Calculated properties

Calculations on MgLu2O4 in I4/mmm with rSCAN yield a hole effective mass m_h* harmonically averaged over directions of 1.355 m0. With GGA-PBEsol, we obtain for hexagonal GaTaC2 in P6_3mc, No. 186 a mass density of 8.668 g/cm^3, a nearest-neighbor distance averaged over all atoms of 2.026 angstrom, a lattice parameter a of 3.440 angstrom, a c of 10.27 angstrom and an average of the 4 shortest interatomic distances from the Ta site of 2.045 angstrom. Calculations on rhombohedral SnSi6C7 in R3m, No. 160 with GGA-PBEsol yield an average volume per atom of 11.1 Å3/atom. Calculations on tetragonal Fe2Sb in P4/nmm, No. 129 with LAK yield a DOS near E_F (about ±0.2 eV) of 0.451 states/eV per atom, a spin polarization near the Fermi level of -25.89 % and a largest local spin magnetic moment μ_spin of 2.929 μ_B.